| Crystal | Symmetry | System | Theory | Remark | Result | measured |
|---|---|---|---|---|---|---|
| ordered Li2SnSe1.5S0.5Te | P1, triclinic | - | HSE06 hybrid DFT | - | calculated min. direct gap 2.699 eV; hole effective mass mh* harmonically averaged over directions 0.593 mₑ | - |
| Ta4AlW5 | P4/mmm | +1% biaxial strain in the (001) plane | OFR2 | - | electronic DOS in a window of about ±0.2 eV centered on the Fermi energy 0.682 states/eV per atom; E_strained − E_unstrained 3.415 meV atom⁻¹; mean biaxial stress (tension positive) 4.050 GPa | - |
| Zn5S4Te | R3m | at 4.5 GPa | Stillinger-Weber (force field) | without LO-TO splitting | highest optical phonon frequency at Γ 478 cm⁻¹ | - |
| thortveitite (O7Sc2Si2) | C2/m, monoclinic | - | DFT-LDA | doubtful: it includes the strain energy of another functional's geometry | formation enthalpy -3.56 eV atom⁻¹ | - |
| rhombohedral perovskite AlLaO3 | - | biaxial ε∥ = +1.6%, (10-10) plane | DFT (PBEsol) | - | calculated electronic band gap 3.78 eV | unstrained AlLaO3 (perovskite, R-3c): band gap = 5.6 eV |
| ordered Mg0.25Zn0.75Se | R3m, rhombohedral | - | vdW-DF-cx+U | - | atomic volume 23.2 Å³ per atom | - |
| Ca2SnO4 | Cmce | - | r2SCAN meta-GGA | - | calculated electronic band gap 3.85 eV | Ca2SnO4 (Pbam): band gap = 5.05 eV |
| TiNbGe | Pmmn | - | optB88-vdW | - | electronic DOS in a window of about ±0.2 eV centered on the Fermi energy 0.697 states/eV per atom | - |